Calculated properties

| Compound | Symmetry | Case | Functional | Remark | Surface energy per unit area [J/m^2] |
|---|---|---|---|---|---|
| (100)-oriented Cu5Al2Si surface | I4/mmm | 7.5 Å slab | MACE-MPA-0 (machine-learned potential) | - | 1.11 |
| (110)-oriented Al2GeTe surface | I-42d | 14.8 Å slab | HSE06 | - | 0.65 |
| (010)-oriented Fe2P2O7 surface | C2/m | 11.9 Å slab | r2SCAN | doubtful: the cells may differ in a second way, such as a distortion that only some of them made, so their differences needn't come from the stated change | 0.36 |
| (100)-oriented WPtCu surface | P4/nmm | 4.1 Å slab | r2SCAN | - | 2.53 |
| (001)-oriented NbMo2 surface | I4/mmm | 9.5 Å slab | optPBE-vdW | - | 3.70 |
| (100)-oriented BaScAu surface | P4/nmm | 9.6 Å slab | BEEF-vdW | doubtful: it includes the strain energy of another functional's geometry | 0.71 |
| (10-10)-oriented UCuGa surface | P63/mmc | 15.8 Å slab | PBEsol | - | 1.73 |
| (010)-oriented SrAgCrTe3 surface | P21/m | 6.3 Å slab | PET-OMat-S (machine-learned potential) | - | 0.48 |